Computed values

| Formula | Symmetry | System | expt. | Theory | Result |
|---|---|---|---|---|---|
| C4Cl3CoO4Ge | R3 | P = 1 GPa | - | HSE06+D3(BJ) | calculated minimum vertical band gap 4.662 eV |
| Cr2TeO6 | P42/mnm | spins alternating (100) planes | Cr2TeO6 (tetragonal, P42/mnm): ordered moment 2.5 μB (for Cr, neutron diffraction) | r2SCAN0 | calculated minimum vertical band gap 4.327 eV; maximum local spin moment 2.873 μ_B |
| C7H7BrN2S | P-1 | at 1 GPa | - | LDA | calculated minimum vertical band gap 3.074 eV |
| CuAlTe2 | I-42d | ε = -2.25% along [001], all other strain components zero | unstrained CuAlTe2 (I-42d): band gap 2.06 eV | B3LYP | calculated minimum vertical band gap 2.635 eV |
| LuTaSe4 | P2/c | P = 1 GPa | - | PBEsol | calculated minimum vertical band gap 0.491 eV |
| In2AlPAs2 | Pm | - | - | r2SCAN-L | calculated minimum vertical band gap 0.746 eV |
| titanite-type CaGe2O5 | C2/c | -2.4% biaxial strain in the (100) plane | - | r2SCAN+rVV10 | calculated minimum vertical band gap 3.892 eV |
| Hg3Zn3Se4Te2 | Cm | +1.6% (100) biaxial strain, out-of-plane dimension fixed | - | HSE06 | calculated minimum vertical band gap 0.668 eV; E_strain 4.597 meV atom⁻¹; avg. in-plane stress (+ = tension) 1.689 GPa |
| C38H22 | P2_1/c | - | - | rVV10 | calculated minimum vertical band gap 1.331 eV |
| Cd3Zn2Se2Te3 | R3m | under +2.25% shear between [1-100] and [0001] | - | WC | calculated minimum vertical band gap 0.335 eV |
| CAl4Br6O | R3m | - | - | HSE06+D3(BJ) | calculated minimum vertical band gap 2.977 eV |
| Sr2Sc2O5 | P4/mmm | - | - | r2SCAN | calculated minimum vertical band gap 2.476 eV |
| CdPb4S5 | I4/mmm | on the lattice of CdPb4Se5 | - | HSEsol | calculated minimum vertical band gap 1.659 eV; direction-averaged hole mass mh (harmonic mean) 0.289 mₑ |
| NbSBr2 | C2 | - | - | HSE06+D3 | calculated minimum vertical band gap 1.791 eV |
| Mg3Nb6O11 | P-3m1 | -2.25% isotropic strain within the (0001) plane | - | MN12-SX | calculated minimum vertical band gap 1.768 eV |
| CsZn2I5 | C2 | - | - | PBEsol+D3 | calculated minimum vertical band gap 3.001 eV |